{"compound": "GaAs(110) fully covered with Ga-OH and As-H groups (one OH per top Ga, one H per top As)", "system": "surface As atom (bonded to H and 3 Ga; 1.6 Å below the surface's top heavy atom; one of 6 alike)", "method": "HSE06 ΔSCF on r2SCAN+rVV10 geometries", "remark": "its lab check passed, but had no case like this; the surface is metastable, as it has a lower form; its calibration, in a metal, may not carry over", "As 3d5/2 binding energy (referenced to the vacuum level, calibrated to one measured line) [eV]": 46.42}